compound & space group & method & result \\
\hline
Sr11Bi3N3Te2 & P4/mmm & r2SCAN+rVV10 & volume 30.8 Å³/atom \\
ordered CuSe0.5S1.5 & Pm & derived from the RPA on formation and cohesion (on PBEsol's orbitals) & formation energy per S atom by the RPA -0.28 eV \\
CsCu2Se2 & C2/m & r2SCAN+rVV10 & formation energy -0.65 eV/atom \\
ThPb & I41/amd & r2SCAN meta-GGA & formation energy -0.35 eV/atom \\